Computed values

Sn<sub>5</sub>Se<sub>6</sub> in C2/m, monoclinic
functional: r2SCAN+rVV10
crystal density: 5.96 g/cm³
energy relative to competing phases: 46 meV atom⁻¹
cohesive energy per atom: 3.47 eV per atom
N(E<sub>F</sub>): 0.33 per eV per atom